According to BEEF-vdW on rev-vdW-DF2 geometries, an ordered monolayer of the amine C6H7N (R-NH2 → RNH2*, R = phenyl) on bare (110)-oriented NiAl surface (4.33 molecules per nm², 2 per cell) (remark: this kind of calculation missed its lab check; such changes were mostly too negative) has a change in work function on coating of -2.12 eV.
At the collision theory for hard spheres 5 Å across level, the gas-phase abstraction WBr5 + SiCl3 → WBr4 + SiBrCl3 (remark: not checked against measurements; no saddle was found, and the real rate may be far lower) shows a log10 of an upper bound on the rate constant in cm³ molecule⁻¹ s⁻¹ (100 °C, high-pressure limit) of -9.7, a log10 of an upper bound on the rate constant in cm³ molecule⁻¹ s⁻¹ (200 °C, high-pressure limit) of -9.6, a log10 of an upper bound on the rate constant in cm³ molecule⁻¹ s⁻¹ (300 °C, high-pressure limit) of -9.6 and a log10 of an upper bound on the rate constant in cm³ molecule⁻¹ s⁻¹ (400 °C, high-pressure limit) of -9.5.
At the HSE06 ΔSCF on r²SCAN+rVV10 geometries level, a C atom (bonded to H and 2 C; one of 5 alike) of intact adsorbed benzaldehyde on amorphous SiO₂ after drying, with 1.4 free OH/nm² and exposed, strained Si centers (coverage 0.69 per nm²) (remark: not checked against measurements; one small patch, and a learned potential made the glass; the surface is metastable, as it has a lower form; at best metastable, as a reacted form is lower; less sure, as electrons probably drifted into a level that the hole pulls down) shows a core-level C 1s binding-energy shift (relative to C bonded to H and 2 C in gaseous benzaldehyde, a mean over 5 such atoms) of 0.56 eV.
At the BEEF-vdW on rev-vdW-DF2 geometries level, an ordered monolayer of the sulfonic acid C4H10O3S (R-SO3H → RSO3* + H*, R = butyl, H* on a surface anion) on bare hexagonal La₂O₃(0001) (remark: this kind of calculation missed its lab check; at one density or more, includes a rearrangement of the surface) shows a packing density with the lowest energy per molecule (out of 2.99, 3.74 and 4.99) of 3.74 molecules/nm².
According to r²SCAN with a full core hole, an O atom (neighbours Ga at 1.91 Å (which has 4 O), Ga at 1.93 Å (5 O), In at 2.05 Å (5 O); 1.44 Å from the defect) at an O vacancy (charge +2; the missing O was bonded to 1 In and 2 Ga; nearest metals Ga at 1.7 Å, Ga at 2.0 Å, In at 2.5 Å, Ga at 3.0 Å and Ga at 3.0 Å) in a-In-Ga-O (cation ratio In:Ga = 1:2) (1 eV broadening, energy scale calibrated to ZnO's measured peak) (remark: not checked against measurements; a learned potential made the glass) has a peak cross-section of the O K-edge absorption (1st of 4 peaks) of 1.24 Mb, a peak cross-section of the O K-edge absorption (2nd of 4 peaks) of 0.83 Mb, a peak cross-section of the O K-edge absorption (3rd of 4 peaks) of 0.66 Mb and a peak cross-section of the O K-edge absorption (4th of 4 peaks) of 0.43 Mb.
At the r2SCAN meta-GGA level, a pair made of Zr incorporated on the Sc sublattice and Zr incorporated on the Sc sublattice in cubic scandium(III) oxide (in its lowest form at each charge) (remark: not checked against measurements) shows a lowest principal value of the elastic dipole (positive if it expands the crystal) (charge 0) of 5.3 eV, a middle principal value of the elastic dipole (positive if it expands the crystal) (charge 0) of 6.8 eV and a highest principal value of the elastic dipole (positive if it expands the crystal) (charge 0) of 9.3 eV.
At the G0W0@ωB97X-D3(BJ)//ωB97X-D3(BJ) level, gaseous WH2Cl4 (name: tetrachlorodihydridotungsten) (remark: not checked against measurements) shows a binding energy of occupied level 1 (counted from the highest, with levels of like energy grouped) of 10.5 eV, a binding energy of occupied level 2 (counted from the highest, with levels of like energy grouped) of 11.4 eV, a binding energy of occupied level 3 (counted from the highest, with levels of like energy grouped) of 11.8 eV, a binding energy of occupied level 4 (counted from the highest, with levels of like energy grouped) of 12.8 eV, a binding energy of occupied level 5 (counted from the highest, with levels of like energy grouped) of 13.2 eV and a binding energy of occupied level 6 (counted from the highest, with levels of like energy grouped) of 13.5 eV.
According to r2SCAN meta-GGA, an In atom (bonded to 5 O; 3.85 Å from the defect) at an O vacancy with one H 3.3 Å away (charge -1; as H on metal; the missing O was bonded to 3 In and 1 Zn; the metals nearest to the vacant site are In at 1.8 Å, In at 1.9 Å, In at 2.0 Å, In at 3.4 Å and In at 3.5 Å) in amorphous In-Zn oxide (In:Zn = 2:1) (remark: not checked against measurements; a learned potential made the glass; metals trap two of the electrons, and in HSE06 such forms are almost never as stable as charge +1; without the cell's charged background, about 0.2 eV higher per unit of positive charge; with the core hole its sign may differ) has an initial-state In 1s binding-energy shift (relative to its element's mean in the defect-free film) of 0.13 eV and an initial-state In 1s binding-energy shift (relative to the same atom without the defect) of 0.10 eV.